DFT results

crystal & space group & system & theory & remark & result \\
\hline
baddeleyite-type hafnium oxide & - & F at an interstitial site, spin-polarized, total moment 2 μB at charge state +1 and 1 μB at charge state 0, not the lowest-energy structure but a metastable one at charge state 0 & HSE06 + one-dimensional multiphonon theory & the same atoms are lower as another defect; the host also self-traps holes; from an extrapolated curve; near or past the s-wave limit, so it only shows fast capture; such values missed their lab check badly, and real capture can be far faster & hole trapping cross-section at room temperature, direct multiphonon mechanism, trap charge 0 before capture 8.9e-16 cm²; hole trapping cross-section at 150 K, direct multiphonon mechanism, trap charge 0 before capture 2.2e-16 cm²; hole trapping cross-section at 450 K, direct multiphonon mechanism, trap charge 0 before capture 1.7e-15 cm²; hole capture coefficient C_p at room temperature by direct multiphonon capture, initial charge state 0 5.9e-09 cm³/s; E_a of the hole-capture cross-section σ_p(T) around 300 K (initial charge state q = 0) 0.05 eV \\
IGZO & P2/m & substitutional Li impurity at the Zn site paired with a missing O atom, cation-ordered structure, O site coordinated by 3 In + 1 Zn (mean distance 2.12 Å), total magnetic moment 1 μB for q = 0 and 0 μB for q = -1 & DD-r²SCAN + one-dimensional multiphonon theory with HSE06 coupling & one charge is never the lowest (negative U); such values missed their lab check badly, and real capture can be far faster & electron capture cross section by direct multiphonon emission at room temperature for the defect in charge state 0 1.7e-13 cm² \\
4H-SiC & P63mc & Cd on Si's site, on the hexagonal site of Si, net spin 3 μB at charge +1 and 2 μB at charge 0 & HISS + one-dimensional multiphonon theory with HSE06 coupling & other routes probably dominate; depends on where the coupling is taken; such values missed their lab check badly, and real capture can be far faster & hole trapping cross-section at room temperature, direct multiphonon mechanism, trap charge 0 before capture 1.9e-18 cm² \\
gallium nitride & - & substitutional B impurity at the Ga site paired with a missing Ga atom, spin magnetic moments of 2 and 1 μB in charge states -1 and -2, respectively & HSE06 + one-dimensional multiphonon theory & from an extrapolated curve; other routes probably dominate; such values missed their lab check badly, and real capture can be far faster & hole trapping cross-section at room temperature, direct multiphonon mechanism, trap charge -2 before capture 8.8e-21 cm²; hole trapping cross-section at 150 K, direct multiphonon mechanism, trap charge -2 before capture 4.4e-21 cm²; hole trapping cross-section at 450 K, direct multiphonon mechanism, trap charge -2 before capture 3.4e-20 cm²; hole capture coefficient C_p at room temperature by direct multiphonon capture, initial charge state -2 8.9e-14 cm³/s; E_a of the hole-capture cross-section σ_p(T) around 300 K (initial charge state q = -2) 0.06 eV \\
β-silicon nitride & - & substitutional Rh impurity at the Si site, spin magnetic moments of 1 and 2 μB in charge states 0 and -1, respectively & HSE06 + one-dimensional multiphonon theory & from an extrapolated curve; other routes probably dominate; such values missed their lab check badly, and real capture can be far faster & hole trapping cross-section at room temperature, direct multiphonon mechanism, trap charge -1 before capture 7.5e-19 cm²; hole trapping cross-section at 150 K, direct multiphonon mechanism, trap charge -1 before capture 7.4e-19 cm²; hole trapping cross-section at 450 K, direct multiphonon mechanism, trap charge -1 before capture 1.4e-18 cm²; hole capture coefficient C_p at room temperature by direct multiphonon capture, initial charge state -1 8.7e-12 cm³/s; E_a of the hole-capture cross-section σ_p(T) around 300 K (initial charge state q = -1) 0.02 eV \\
monoclinic gallium oxide & - & missing Ga atom, 4-fold O-coordinated Ga site, mean distance 1.84 Å, total magnetic moment 2 μB for q = -1 and 1 μB for q = -2, metastable configuration for q = -1 & HSE06 + one-dimensional multiphonon theory & one charge is never the lowest (negative U); the carrier changes its orbital on the way; from an extrapolated curve; such values missed their lab check badly, and real capture can be far faster & electron capture cross section by direct multiphonon emission at room temperature for the defect in charge state -1 2.2e-20 cm²; electron capture cross section by direct multiphonon emission at 150 K for the defect in charge state -1 1.1e-21 cm²; electron capture cross section by direct multiphonon emission at 450 K for the defect in charge state -1 1.8e-19 cm²; nonradiative electron capture coefficient at room temperature, direct multiphonon emission, for a center initially in charge state -1 5e-13 cm³/s; local Arrhenius activation energy of the electron-capture cross-section σ_n at about 300 K, trap charge -1 before capture 0.13 eV \\
diamond cubic Si & Fd-3m & interstitial Ca, net spin 0 μB at charge +2 and 1 μB at charge +1 & HISS + one-dimensional multiphonon theory with HSE06 coupling & from an extrapolated curve; other routes probably dominate; such values missed their lab check badly, and real capture can be far faster & electron capture cross section by direct multiphonon emission at room temperature for the defect in charge state +2 6.4e-17 cm² \\
alpha-quartz silica & P3₂21 & substitutional B impurity at the Si site, spin magnetic moments of 1 and 0 μB in charge states 0 and -1, respectively & DD-r²SCAN + one-dimensional multiphonon theory with HSE06 coupling & one vibration describes it poorly; the carrier changes its orbital on the way; from an extrapolated curve; other routes probably dominate; such values missed their lab check badly, and real capture can be far faster & hole trapping cross-section at room temperature, direct multiphonon mechanism, trap charge -1 before capture 4.6e-19 cm² \\